Simulation summary

crystal, symmetry, functional, remark, mean distance from Ho to its 6 nearest neighbours [Å], mean distance from Y to its 6 nearest neighbours [Å]
YHo2Cs3Se6, "C2/m, no. 12", GGA-PBEsol, not the ground state, 2.861, 2.864